First-principles data

crystal & case & functional & remark & result \\
\hline
a-SiO2 (4.1 OH/nm²) & reaction O-[C5H13O2Si]* + Ru(EtCp)2 → O-Ru(EtCp)* + [C5H13O2Si]EtCp (Ru(EtCp)2 = bis(ethylcyclopentadienyl)ruthenium) at a full inhibitor layer of trimethoxy(propyl)silane (bound by Si(nPr)(OMe)3 + H* → SiC5H13O2* + CH4O; 2.8 per nm²), less one molecule per cell,, 1.45 nm² periodic slab, gas held at 10 Pa & transition-state theory on ωB97M-V//r²SCAN+rVV10 & not checked against measurements; from a constrained structure, not a true saddle; one patch of a glass that a learned potential made; the final products' energy is unknown; the slab has a lower form; with estimated vibrations & log10(net TOF / s⁻¹) at 150 °C, without competing reactions -58.0; log10(net TOF / s⁻¹) at 250 °C, without competing reactions -47.6; log10(net TOF / s⁻¹) at 350 °C, without competing reactions -40.4 \\
clean W(110) surface & reaction HfI4 → HfI3* + I* at a full inhibitor layer of bis(dimethylamino)dimethylsilane (bound by SiMe2(NMe2)2 → SiC4H12N* + C2H6N*; 1.3 per nm²), less one molecule per cell,, 1.48 nm² periodic slab, gas held at 10 Pa & transition-state theory on r²SCAN+rVV10 & not checked against measurements; the product can fall back, so it assumes a further step that takes 1 s; with estimated vibrations & log10(net TOF / s⁻¹) at 150 °C, without competing reactions 3.5; log10(net TOF / s⁻¹) at 250 °C, without competing reactions 3.1; log10(net TOF / s⁻¹) at 350 °C, without competing reactions 2.8 \\
a-Si3N4 with 4.3 NH2/nm² and 4.3 NH/nm² & reaction [C2H2N3]* + Mo(CO)6 → [C2H2N3]Mo(CO)5* + CO at a full inhibitor layer of 1,2,4-triazole (bound by triazole + NH2* → C2H2N3* + NH3; 3.4 per nm²), less one molecule per cell,, 1.16 nm² periodic slab, gas held at 10 Pa & transition-state theory on optB88-vdW//r²SCAN+rVV10 & not checked against measurements; its edge-sharing tetrahedra may be unusually reactive; one patch of a glass that a learned potential made; the slab has a lower form; with estimated vibrations & log10(net TOF / s⁻¹) at 150 °C, without competing reactions -5.9; log10(net TOF / s⁻¹) at 250 °C, without competing reactions -4.7; log10(net TOF / s⁻¹) at 350 °C, without competing reactions -3.9 \\
a-Al2O3 (7.2 OH/nm²) & reaction Mo(cht)(CO)3 → Mo(cht)(CO)2* + CO (Mo(cht)(CO)3 = tricarbonyl(cycloheptatriene)molybdenum) at a full inhibitor layer of ethanol (bound by EtOH + OH* → C2H5O* + H2O; 5.4 per nm²), 1.11 nm² periodic slab, gas held at 10 Pa & transition-state theory on ωB97M-V//r²SCAN+rVV10 & not checked against measurements; from a constrained structure, not a true saddle; one patch of a glass that a learned potential made; the final products' energy is unknown; the slab has a lower form; with estimated vibrations & log10(net TOF / s⁻¹) at 150 °C, without competing reactions -54.9; log10(net TOF / s⁻¹) at 250 °C, without competing reactions -44.8; log10(net TOF / s⁻¹) at 350 °C, without competing reactions -38.0 \\
bare TiN(100) surface & reaction Mo(C6H6)2 → C12H11Mo* + H* (by C-H scission, on the surface's metal atoms) at a full inhibitor layer of bis(dimethylamino)dimethylsilane (bound by SiMe2(NMe2)2 → SiC4H12N* + C2H6N*; 1.1 per nm²), less one molecule per cell,, 1.78 nm² periodic slab, gas held at 10 Pa & transition-state theory on rev-vdW-DF2//r²SCAN+rVV10 & not checked against measurements; a structure isn't fully relaxed; assumes that the H is carried off; its electronic state is in doubt; with estimated vibrations & log10(net TOF / s⁻¹) at 150 °C, without competing reactions -9.1; log10(net TOF / s⁻¹) at 250 °C, without competing reactions -7.3; log10(net TOF / s⁻¹) at 350 °C, without competing reactions -6.1 \\
OH-terminated monoclinic HfO2(-111) (2.3 terminal and 2.3 bridging OH nm⁻²) & reaction O-H* + MoO2Cl2 → O-MoO2Cl* + HCl, 1.31 nm² periodic slab, gas held at 10 Pa & transition-state theory on r²SCAN+rVV10 & this method missed its lab check on sticking probabilities; a lower path may exist; with estimated vibrations & log10(net TOF / s⁻¹) at 150 °C, without competing reactions 4.3; log10(net TOF / s⁻¹) at 250 °C, without competing reactions 4.2; log10(net TOF / s⁻¹) at 350 °C, without competing reactions 4.2; log10(net TOF / s⁻¹) at 450 °C, without competing reactions 4.1 \\
clean Ru(0001) surface & reaction Hf(NO3)4 → HfN4O12* (with its ring open) at a full inhibitor layer of (dimethylamino)trimethylsilane (bound by SiMe3(NMe2) → SiC5H14N* + ½ H2; 1.9 per nm²), 1.57 nm² periodic slab, gas held at 10 Pa & transition-state theory on optB88-vdW//r²SCAN+rVV10 & not checked against measurements; from a constrained structure, not a true saddle; other bonds change too; the adsorbed precursor is ionized, so this holds only at about one per cell; the inhibitors move aside, over an unknown barrier; the rate leaves out the wait in a deeper state, so may be far too fast; the top may be a constrained point on the way into the layer; with estimated vibrations & log10(net TOF / s⁻¹) at 150 °C, without competing reactions 4.1; log10(net TOF / s⁻¹) at 250 °C, without competing reactions 4.0; log10(net TOF / s⁻¹) at 350 °C, without competing reactions 4.0 \\
bare Mo(110) & reaction BuCHCH2 → C6H11* + H* (by C-H scission; BuCHCH2 = 1-hexene), 1.12 nm² cell, gas at 10 Pa & transition-state theory on rev-vdW-DF2//r²SCAN+rVV10 & this method missed its lab check on sticking probabilities & log10(net TOF / s⁻¹) at 150 °C, without competing reactions 4.4; log10(net TOF / s⁻¹) at 250 °C, without competing reactions 4.4; log10(net TOF / s⁻¹) at 350 °C, without competing reactions 4.4; log10(net TOF / s⁻¹) at 450 °C, without competing reactions 4.3 \\